crystal, symmetry, system, lab value, theory, result
monoclinic radium sulfide RaS2, "C2/c, monoclinic", -, -, HSE06, theoretical largest Eg near the Fermi energy 2.869 eV; theoretical occupied-unoccupied gap 2.869 eV
rhombohedral CsRb2Ag3Bi2 intermetallic, "R-3m, rhombohedral", -, -, LMBJ, theoretical largest Eg near the Fermi energy 1.616 eV; theoretical occupied-unoccupied gap 1.616 eV
ordered In0.75Ga0.25Se0.75S0.25, -, "cadmium atom occupying a gallium lattice site (Cd_{Ga}) (next to 1 In, 1 S and 2 Se) in a sheet, 1/4 substitution", -, HSE06, theoretical largest Eg near the Fermi energy 1.041 eV; theoretical occupied-unoccupied gap 0.808 eV; total spin magnetic moment of the cell 1 μB; max. atomic spin moment ms 0.130 μB
SiO2, I-42d, "Mg substituting for Si, 1 in 16", undoped SiO2 (phase not stated): band gap 9.0 eV (indirect), GGA-PBEsol, theoretical largest Eg near the Fermi energy 5.215 eV; theoretical occupied-unoccupied gap 0.240 eV